DFT results

Q: What does optB86b-vdW give for PdCsBr$_3$ (space group No. 221)?
A: The volumetric mass density is 5.51 g cm⁻³, the decomposition energy (negative if stable) is -23 meV/atom and the N(E$_F$) is 0.25 per eV per atom.

Task: estimate the r²SCAN+U result for AlNi$_3$Zn$_2$O$_8$ (space group No. 2).
Answer: volumetric mass density 5.64 g cm⁻³

Task: estimate the r2SCAN result for CuPtHf$_2$ (space group No. 225).
Answer: volumetric mass density 14.57 g cm⁻³, cohesion energy 6.15 eV/atom and N(E$_F$) 0.94 per eV per atom

Task: estimate the r2SCAN result for orthorhombic perovskite barium cerate (space group No. 62).
Answer: volumetric mass density 6.30 g cm⁻³, decomposition energy (negative if stable) -39 meV/atom and cohesion energy 6.33 eV/atom
In the lab, it shows a density of 6.355 g/cm³ (perovskite type, X-ray cell volume).

Q: What does r2SCAN give for Ta$_3$B$_4$ (space group No. 71)?
A: The volumetric mass density is 13.49 g cm⁻³, the decomposition energy (negative if stable) is 0 meV/atom, the cohesion energy is 7.77 eV/atom and the N(E$_F$) is 0.24 per eV per atom.
In the lab, it shows a density of 13.6 g/cm³ (Nb3B4 type, X-ray).

Q: What does r²SCAN+U give for Mo$_2$Tl$_3$Cl$_9$ (space group No. 160)?
A: The volumetric mass density is 4.83 g cm⁻³ and the decomposition energy (negative if stable) is -29 meV/atom.

Task: estimate the r²SCAN+U result for FeTi$_4$P$_6$O$_{24}$ (space group No. 148).
Answer: volumetric mass density 3.08 g cm⁻³ and decomposition energy (negative if stable) -6 meV/atom

Task: estimate the r2SCAN result for CsBiO3 (space group P-31c).
Answer: volumetric mass density 6.37 g cm⁻³, decomposition energy (negative if stable) -42 meV/atom and cohesion energy 3.54 eV/atom

Q: What does PBE give for OsTiSi (space group No. 46)?
A: The volumetric mass density is 10.20 g cm⁻³, the decomposition energy (negative if stable) is -118 meV/atom, the cohesion energy is 6.86 eV/atom and the N(E$_F$) is 0.32 per eV per atom.

Task: estimate the r2SCAN result for Gd2YH4 (space group I4/mmm).
Answer: volumetric mass density 6.31 g cm⁻³, decomposition energy (negative if stable) 42 meV/atom, cohesion energy 3.69 eV/atom and N(E$_F$) 0.32 per eV per atom

Task: estimate the r²SCAN+U+rVV10 result for MoCrI$_2$Cl$_4$ (space group No. 43).
Answer: volumetric mass density 3.95 g cm⁻³

Q: What does r2SCAN give for CeRuTl (space group P4/nmm)?
A: The volumetric mass density is 10.51 g cm⁻³, the cohesion energy is 4.53 eV/atom and the N(E$_F$) is 0.53 per eV per atom.

Task: estimate the r2SCAN result for ZnAuCa$_2$Ge$_2$ (space group No. 26).
Answer: volumetric mass density 6.52 g cm⁻³, decomposition energy (negative if stable) 44 meV/atom, cohesion energy 3.46 eV/atom and N(E$_F$) 0.30 per eV per atom

Task: estimate the r2SCAN result for Be$_4$CuLi (space group No. 216).
Answer: volumetric mass density 3.23 g cm⁻³, decomposition energy (negative if stable) 9 meV/atom, cohesion energy 3.51 eV/atom and N(E$_F$) 0.16 per eV per atom

Q: What does r2SCAN give for lithiated spinel TiLiO$_2$?
A: The volumetric mass density is 4.00 g cm⁻³, the decomposition energy (negative if stable) is 38 meV/atom, the cohesion energy is 5.82 eV/atom and the N(E$_F$) is 0.35 per eV per atom.
Experimentally, TiLiO2 (Fm-3m) has a density of 3.8 g/cm³ (powder, cubic, disordered Li and Ti).

Q: What does r²SCAN+rVV10 give for (P3N3Br6)(Br2) (space group Cm)?
A: The volumetric mass density is 3.27 g cm⁻³, the decomposition energy (negative if stable) is 58 meV/atom and the cohesion energy is 2.95 eV/atom.

Task: estimate the r²SCAN+U result for TcMnAc$_2$O$_6$ (space group No. 225).
Answer: volumetric mass density 8.73 g cm⁻³ and decomposition energy (negative if stable) 17 meV/atom

Task: estimate the r²SCANh result for Ta$_3$NiS$_6$ (space group No. 182).
Answer: volumetric mass density 7.58 g cm⁻³

Q: What does r2SCAN give for BaZn$_2$P$_2$O$_8$ (space group No. 5) (treated as non-magnetic)?
A: The volumetric mass density is 4.10 g cm⁻³ and the cohesion energy is 5.14 eV/atom.

Q: What does r2SCAN give for TaLiS$_3$ (space group No. 63)?
A: The volumetric mass density is 5.21 g cm⁻³ and the cohesion energy is 4.85 eV/atom.

Task: estimate the r2SCAN result for PdIn (space group Pm-3m).
Answer: volumetric mass density 10.53 g cm⁻³, cohesion energy 3.82 eV/atom and N(E$_F$) 0.31 per eV per atom

Task: estimate the r2SCAN result for LaPO4 (space group P6222).
Answer: volumetric mass density 3.97 g cm⁻³, decomposition energy (negative if stable) 36 meV/atom and cohesion energy 6.38 eV/atom
When LaPO4 (monazite, P21/c) is measured, the density is 5.08 g/cm³ (calculated from cell).

Q: What does r2SCAN give for NbSrLiS$_4$ (space group No. 82)?
A: The volumetric mass density is 3.00 g cm⁻³, the decomposition energy (negative if stable) is 42 meV/atom and the cohesion energy is 4.63 eV/atom.

Q: What does r²SCAN+rVV10 give for lithium metavanadate (space group No. 62)?
A: The volumetric mass density is 2.67 g cm⁻³, the decomposition energy (negative if stable) is 23 meV/atom and the cohesion energy is 5.55 eV/atom.
In the lab, LiVO3 (monoclinic, C2/c) shows a density of 3.0005 g/cm³.